1. Σ3 asymmetric tilt grain boundary in face-centred cubic rhodium that joins an (33-1) plane to an (1 1 13) plane about the [1-10] tilt axis: r²SCAN minimum Rh-Rh distance 2.54 angstrom